First-principles data

Q: What does PET-OMat-S (machine-learned potential) give for Co2Hf3Si4 (C2/m) (remark: without LO-TO splitting)?
A: The top optical phonon is 437 cm⁻¹.

Task: estimate the DFT-r2SCAN result for tetragonal C2Y (I4/mmm, #139) (uniaxial [110] strain of +1%).
Answer: computed band gap 0.00 eV
In experiments on unstrained C2Y (CaC2 type (C11a), body-centred tetragonal, I4/mmm), the band gap is 0 eV (a metal, no gap).

Q: What does DFT-HSE06 give for trigonal AsBaO6V (P312, #149)?
A: The computed band gap is 2.95 eV.

Q: What does MACE-MPA-0 (machine-learned potential) give for beta-BeO (uniaxially strained by -3% along [100], zero transverse strain)?
A: The energy relative to the unstrained cell is 7.359 meV/atom and the uniaxial stress, positive in tension is -11.19 GPa.